Simulation summary

## gas-phase abstraction from RhCl(CO)2 by SiH3 to form Rh(CO)2 and SiH3Cl
ωB97X-D3(BJ) results
Rh–Cl bond distance (reacting bond, first reactant): 2.24 Å
Mayer bond index for the Rh-Cl bond that reacts in the first reactant: 0.84
Hirshfeld stockholder charge of the first reactant's rhodium atom: 0.27 e

## vapor-phase conversion of RhCl3 and AlH3 into RhHCl2 and AlH2Cl by exchange of ligands
ωB97X-D3(BJ) results
remark: a ground state's spin is unsure
Rh–Cl bond distance (reacting bond, first reactant): 2.16 Å
Mayer bond index for the Rh-Cl bond that reacts in the first reactant: 1.09
Hirshfeld stockholder charge of the first reactant's rhodium atom: 0.47 e

## gas-phase ligand-exchange TS for RhCl(PF3)2 + SiH2Cl2 → RhH(PF3)2 + SiHCl3, step 1 of 2 on the singlet surface
ωB97X-D3(BJ) results
Rh–Cl distance (bond broken in the reaction): 2.32 Å
rhodium-chlorine bond order from Mayer analysis for the bond that the reaction breaks: 0.69
Si–H distance (bond broken in the reaction): 1.54 Å
silicon-hydrogen bond order from Mayer analysis for the bond that the reaction breaks: 0.63
r_Rh–H (bond formed during the reaction): 1.73 Å
Rh-H Mayer bond order (bond formed by the reaction): 0.31

## gaseous RhCl(PF3)2
PBE0-D3(BJ) results
r(Rh-Cl) between the central atom and the ligand: 2.232 Å
shortest center-to-ligand Rh-P distance: 2.078 Å
largest Rh-P separation between central Rh and a ligand P: 2.137 Å
q_IAO of the central Rh: 0.02 e
q_Bader(Rh), central atom: 0.12 e